Within r2SCAN, trigonal Pa(SO$_4$)$_2$F in P-3m1, No. 164 is found to have a conduction-band effective mass of 5.30 mₑ.